KBaBiWO6 (R3) / r²SCAN / crystal density: 7.22 g/cm³ / energy above the lowest-energy combination of other phases: 52 meV/atom / E_coh per atom: 5.30 eV per atom
KIn(SH)3 (R-3) / r2SCAN+rVV10 / crystal density: 2.37 g/cm³ / energy above the lowest-energy combination of other phases: 95 meV/atom / E_coh per atom: 3.03 eV per atom
IrPd12Pt12Cu7 (Pm-3m) / r²SCAN / crystal density: 15.41 g/cm³ / energy above the lowest-energy combination of other phases: 25 meV/atom / total DOS at the Fermi energy: 1.00 per eV per atom
rhombohedral Y2TeSe2 (R-3m) / r²SCAN / crystal density: 4.83 g/cm³ / E_coh per atom: 5.07 eV per atom
orthorhombic TaTi5KSi10As2 (Imm2) / r²SCAN / crystal density: 4.83 g/cm³ / energy above the lowest-energy combination of other phases: 44 meV/atom / E_coh per atom: 5.02 eV per atom / total DOS at the Fermi energy: 0.27 per eV per atom
orthorhombic ZnSrO2 (Pnma) / r²SCAN / crystal density: 5.58 g/cm³ / energy above the lowest-energy combination of other phases: -13 meV/atom / E_coh per atom: 4.54 eV per atom
hexagonal Al5Nb12SiC6 (P-62m) / r²SCAN / crystal density: 6.48 g/cm³ / E_coh per atom: 6.65 eV per atom / total DOS at the Fermi energy: 0.367 per eV per atom
monoclinic Al3Ga5PdO14 (Cm) / r²SCAN / crystal density: 5.28 g/cm³ / energy above the lowest-energy combination of other phases: 10 meV/atom / E_coh per atom: 5.25 eV per atom
rhombohedral WZr15O9N16 (R3) / r²SCAN / crystal density: 6.11 g/cm³
orthorhombic Pt6PdNi3B (Cmcm) / r²SCAN / crystal density: 16.26 g/cm³ / energy above the lowest-energy combination of other phases: 61 meV/atom / E_coh per atom: 5.42 eV per atom / total DOS at the Fermi energy: 0.70 per eV per atom
hexagonal Hf4Te5 (P6_3/mmc) / r2SCAN+D3 / crystal density: 9.88 g/cm³ / energy above the lowest-energy combination of other phases: 63 meV/atom / total DOS at the Fermi energy: 0.35 per eV per atom
monoclinic Zr2U3C5 (C2/m) / r²SCAN / crystal density: 10.92 g/cm³ / energy above the lowest-energy combination of other phases: 16 meV/atom / E_coh per atom: 7.13 eV per atom / total DOS at the Fermi energy: 0.60 per eV per atom